According to DFT (PBEsol), IrPt23Ag8 (P4/mmm) has a density of states within about 0.4 eV of the Fermi level of 0.880 states/eV per atom.